Simulation summary

Q: What does DFT (PBE) give for TaVN₂ in #156?
A: The electronic DOS in a window of about ±0.2 eV centered on the Fermi energy is 0.433 states/eV per atom, the average Fermi velocity is 2.548 10⁵ m/s, the orientationally averaged unscreened plasma frequency is 2.693 eV, the bare in-plane plasma frequency ωp,ab is 2.486 eV, the c-axis Drude plasma frequency is 3.065 eV and the mean ρ0 × λ over crystal directions is 24.77 10⁻¹⁶ Ω m².

Task: estimate the DFT (PBE) result for α-tin.
Answer: K0 37 GPa
Measurements on it find a bulk modulus of 42.5 GPa (semiconducting form).

Q: What does PET-OMAD-S (machine-learned potential) give for GeSiN₂O in #9 ((010) plane strained biaxially by +3%)?
A: The total energy per atom referenced to zero strain is 18.85 meV per atom and the average in-plane stress (tensile positive) is 7.730 GPa.

Q: What does MACE-MPA-0 (machine-learned potential) give for MgSnZn2O4 in Cm (remark: without LO-TO splitting)?
A: The highest-frequency Γ mode without LO–TO splitting is 534 cm^-1.

Task: estimate the PET-OMat-S+D3(BJ) (machine-learned potential) result for YAlN2 in P3m1.
Answer: C44 17.21 GPa, Hill-averaged Poisson ratio 0.393, vL (polycrystal) 6.226 km s⁻¹, polycrystalline transverse sound velocity 2.619 km s⁻¹ and Debye temperature from elastic constants 364.6 K

Q: What does revPBE give for SnCO₄ in #82?
A: The GH is 19.45 GPa, the Young's modulus (Voigt–Reuss–Hill average) is 50.63 GPa, the C11 is 79.58 GPa, the C12 is 15.58 GPa and the C13 is 36.82 GPa.

Q: What does DFT (PBE) give for Mg2Zn2S3Se in P3m1?
A: The formation energy per atom is -1.06 eV per atom.

Q: What does PW91 give for a two-dimensional structure of HfZr₂Se₅Te (remark: doubtful)?
A: The electronic DOS in a window of about ±0.2 eV centered on the Fermi energy is 0.138 states/eV per atom.

Q: What does SevenNet-0 (machine-learned potential) give for As₃N₅ in #44 ((100) in-plane biaxial strain of +2.4%, no out-of-plane cell relaxation)?
A: The total energy per atom referenced to zero strain is 5.863 meV per atom and the average in-plane stress (tensile positive) is 3.211 GPa.

Q: What does MS2 give for LiMg₆GaO₈ in #123 (+2% strain along [110], no Poisson relaxation)?
A: The me* is 0.41 m_0.

Task: estimate the WC result for YScInN₃ in #12 (remark: doubtful).
Answer: hole eff. mass (directional harmonic avg.) 0.591 m_0

Q: What does PET-OMat-S (machine-learned potential) give for Ge5Si2C3 in R3m?
A: The K0 is 101 GPa.

Task: estimate the rev-vdW-DF2 result for TiMoTe4 in P-6m2.
Answer: lattice parameter a 3.636 Å, lattice constant c 13.80 Å, crystal density 6.875 g/cm^3, mean NN distance 2.761 Å, shortest Mo–X distance (X in the first shell) 2.754 Å and first-shell Mo bond distance (max.) 2.754 Å

Task: estimate the SevenNet-l3i5 (machine-learned potential) result for Li₃VTe₃S in #160.
Answer: K0 12 GPa

Task: estimate the DFT (PBEsol) result for a two-dimensional structure of MnFeP₂Te₆ (remark: doubtful).
Answer: spin polarization ratio near the Fermi energy 36.00 %

Task: estimate the MACE-MPA-0 (machine-learned potential) result for ordered Ge₀.₇₅Si₀.₂₅O₂ in #148 ((0001) plane strained biaxially by +2.4%).
Answer: total energy per atom referenced to zero strain 15.57 meV per atom and average in-plane stress (tensile positive) 11.43 GPa